Calculated properties

Crystal	Symmetry	Method	Result
Cu2OSe	I-42d	PBEsol+DMFT	largest paramagnetic-state d-shell local moment at long times 0.013 Bohr magnetons; maximum equal-time d-shell moment 0.401 Bohr magnetons; mass enhancement factor 1.007
NiCaGe	P4/nmm	PBEsol+DMFT	largest paramagnetic-state d-shell local moment at long times 0.090 Bohr magnetons; maximum equal-time d-shell moment 0.975 Bohr magnetons; mass enhancement factor 1.200
ScNiAl2	Cmcm	PBEsol+DMFT	largest paramagnetic-state d-shell local moment at long times 0.034 Bohr magnetons; maximum equal-time d-shell moment 0.972 Bohr magnetons; mass enhancement factor 1.040
PtRuHfMg	F-43m	PBEsol+DMFT	largest paramagnetic-state d-shell local moment at long times 0.022 Bohr magnetons; maximum equal-time d-shell moment 1.377 Bohr magnetons; mass enhancement factor 1.041
ZrTiS3Se	Cm	PBEsol+DMFT	largest paramagnetic-state d-shell local moment at long times 0.017 Bohr magnetons; maximum equal-time d-shell moment 1.440 Bohr magnetons
Rh2ZrHf3	P4/mmm	PBEsol+DMFT	largest paramagnetic-state d-shell local moment at long times 0.048 Bohr magnetons; maximum equal-time d-shell moment 1.227 Bohr magnetons; mass enhancement factor 1.027
PtMn2Mo	C2/m	PBEsol+DMFT	largest paramagnetic-state d-shell local moment at long times 1.190 Bohr magnetons; maximum equal-time d-shell moment 2.341 Bohr magnetons; mass enhancement factor 2.471
TiSn2S3Se3	P3m1	PBEsol+DMFT	largest paramagnetic-state d-shell local moment at long times 0.000 Bohr magnetons; maximum equal-time d-shell moment 1.430 Bohr magnetons